Q: What does PBE+D3(BJ) give for cubic KLi7O4 (P-43m)?
A: The hole mass (harmonic mean over directions) is 3.191 m_e.